DFT results

stannite Cu2ZnSiTe4, at 6 GPa | MS1 | calculated minimum direct band gap 0.773 eV [lab value: Cu2ZnSiTe4 (tetragonal, I-42m) at ambient pressure: band gap = 1.47 eV]